Q: What does r2SCAN meta-GGA give for zirconium-site cadmium (Cd_Zr) in orthorhombic zirconium(IV) oxide [#29]?
A: The Cd–O nearest-neighbour bond length for charge 0 is 2.13 angstrom, the off-centre displacement of the Cd atom at charge 0 is 0.07 angstrom, the Cd–O nearest-neighbour bond length for charge -1 is 2.13 angstrom and the off-centre displacement of the Cd atom at charge -1 is 0.10 angstrom.

Q: What does HSE06 hybrid DFT give for tantalum-site cadmium (Cd_Ta) in B-ditantalum pentoxide [#15]?
A: The Cd–O nearest-neighbour bond length for charge +3 is 2.08 angstrom, the off-centre displacement of the Cd atom at charge +3 is 0.17 angstrom, the Cd–O nearest-neighbour bond length for charge +2 is 2.09 angstrom, the off-centre displacement of the Cd atom at charge +2 is 0.36 angstrom, the Cd–O nearest-neighbour bond length for charge +1 is 2.12 angstrom and the off-centre displacement of the Cd atom at charge +1 is 0.19 angstrom.

Task: estimate the DD-RSH-CAM result for Cd on Pb's site in PbZrO3 [Pbam] (on the 4h site with 8 O neighbours at a mean 2.73 Å) (remark: this charge state isn't settled).
Answer: Cd–O nearest-neighbour bond length for charge +2 2.29 angstrom, off-centre displacement of the Cd atom at charge +2 0.25 angstrom, Cd–O nearest-neighbour bond length for charge 0 2.31 angstrom, off-centre displacement of the Cd atom at charge 0 0.25 angstrom, Cd–O nearest-neighbour bond length for charge -2 2.77 angstrom and off-centre displacement of the Cd atom at charge -2 0.41 angstrom